Calculated properties

formula  space group  system  theory  remark  result
SrAg6Sn2  P4/mmm, no. 123  point defect Pb(Ag) (14-fold site), 1 out of 24  DFT-HSE06  -  density of states within about 0.4 eV of the Fermi level 0.251 states/eV per atom
Au6AgSn8  R-3, no. 148  -  N12  -  density of states within about 0.4 eV of the Fermi level 0.406 states/eV per atom
CaPdPtGe2  I-4m2, no. 119  -  r²SCAN+rVV10  -  density of states within about 0.4 eV of the Fermi level 0.477 states/eV per atom
ordered Zr0.25Ti0.75Ge0.75Si1.25  P2, no. 3  point defect Al(Ge) (next to 2 Ge, 7 Si, 3 Ti and 2 Zr), 1 out of 9  DFT-r2SCAN  -  density of states within about 0.4 eV of the Fermi level 0.373 states/eV per atom
YAuSi  P31m, no. 157  point defect Li(Au), 1 out of 9  DFT-HSE06  -  density of states within about 0.4 eV of the Fermi level 0.131 states/eV per atom
Nb3WS8  Cm, no. 8  point defect Sc(Nb) (site 3 of 3), 1 out of 12  DFT-HSE06  -  density of states within about 0.4 eV of the Fermi level 0.371 states/eV per atom
Sc4ZrCu5  P4/mmm, no. 123  point defect Va(Zr)^0, simulation box of 40 atoms  r²SCAN+D3(BJ)  -  density of states within about 0.4 eV of the Fermi level 0.788 states/eV per atom
SrY2Sn9  P4/mmm, no. 123  point defect Sb(Sn) (site 1 of 4), 1 out of 18  DFT-HSE06  -  density of states within about 0.4 eV of the Fermi level 0.443 states/eV per atom
Mg2RhSi  P63/mmc, no. 194  point defect Va(Rh)^0, simulation box of 32 atoms  r²SCAN-L  -  density of states within about 0.4 eV of the Fermi level 0.229 states/eV per atom
TaMo3Ge4Si4  Pm, no. 6  point defect Ga(Si) (next to 3 Ge, 3 Mo, 2 Si and 1 Ta), Ga doping level: 25%  DFT-PBEsol  -  density of states within about 0.4 eV of the Fermi level 0.397 states/eV per atom
Sc3Cu  Immm, no. 71  point defect Va(Sc)^0 (14-fold site), simulation box of 36 atoms  SG4  -  density of states within about 0.4 eV of the Fermi level 1.297 states/eV per atom
MgCu3Ga2  P63/mmc  Sn substituting for Mg, 1 in 6  mBEEF  -  density of states within about 0.4 eV of the Fermi level 0.290 states/eV per atom
Hf6CN5  R-3  neutral C-on-N antisite (site 2 of 3), 48-atom cell  DFT-PBEsol  -  density of states within about 0.4 eV of the Fermi level 0.231 states/eV per atom
Co5Pd2Ni  R3m, no. 160  -  DFT-PBEsol  doubtful  density of states within about 0.4 eV of the Fermi level 1.111 states/eV per atom; spin polarisation near the Fermi level -62.27 %
FeAsSb  P2/m, no. 10  -  DFT-PBEsol  -  density of states within about 0.4 eV of the Fermi level 0.651 states/eV per atom
SrNiCu2  R3m, no. 160  point defect Va(Cu)^0 (site 1 of 2), simulation box of 32 atoms  DFT-HSE06  -  density of states within about 0.4 eV of the Fermi level 0.350 states/eV per atom
LaRhAsO  P4/nmm  neutral Rh vacancy, 32-atom cell  DFT-HSE06  -  density of states within about 0.4 eV of the Fermi level 0.296 states/eV per atom
D022 niobium trialuminide  -  point defect Na(Al) (site 2 of 2), Na doping level: 3.7%  DFT-PBEsol  -  density of states within about 0.4 eV of the Fermi level 0.288 states/eV per atom
Hf3Si2  P4/mbm, no. 127  point defect Pb(Si), 1 out of 12  r²SCAN+rVV10  -  density of states within about 0.4 eV of the Fermi level 0.608 states/eV per atom
1T-SiTe2  P-3m1  -  optB88-vdW  -  density of states within about 0.4 eV of the Fermi level 0.512 states/eV per atom
Nb4AlGeC2  P-6m2, no. 187  point defect Bi(Ge), Bi doping level: 25%  HISS  -  density of states within about 0.4 eV of the Fermi level 0.302 states/eV per atom
Sc4Ru7Ge6  Im-3m, no. 229  point defect Bi(Ge), 1 out of 12  DFT-HSE06  -  density of states within about 0.4 eV of the Fermi level 0.518 states/eV per atom
Pd6Sn2P  P31m  -  optB88-vdW  -  density of states within about 0.4 eV of the Fermi level 0.293 states/eV per atom
A15 Mo3Ge  Pm-3n  Li substituting for Mo, 1 in 24  optPBE-vdW  -  density of states within about 0.4 eV of the Fermi level 0.531 states/eV per atom
Ru2P3N  Pm, no. 6  -  DFT-PBEsol  -  density of states within about 0.4 eV of the Fermi level 0.192 states/eV per atom; energy of mixing from RuN2 and RuP2 in the Pnnm structure 149.7 meV/atom
A15 Mo3Si  Pm-3n  -  WC  -  density of states within about 0.4 eV of the Fermi level 0.486 states/eV per atom
ScHf3N2  P-3m1  -  DFT-r2SCAN  -  density of states within about 0.4 eV of the Fermi level 0.648 states/eV per atom
Ti3InS6  P-3m1  As substituting for S (site 1 of 3), 1 in 18  vdW-DF2  -  density of states within about 0.4 eV of the Fermi level 0.373 states/eV per atom
Ta3Au  P4/mmm, no. 123  -  OFR2  -  density of states within about 0.4 eV of the Fermi level 0.893 states/eV per atom
LaRhAl5  P4/mmm  -  HSE12s  -  density of states within about 0.4 eV of the Fermi level 0.234 states/eV per atom
WGeSi  Fmm2, no. 42  point defect As(Si) (site 2 of 3), 1 out of 12  DFT-HSE06  -  density of states within about 0.4 eV of the Fermi level 0.139 states/eV per atom
Ca2Ir2GaSi  P4mm  neutral O interstitial, 24-atom cell  DFT-PBEsol  -  density of states within about 0.4 eV of the Fermi level 0.409 states/eV per atom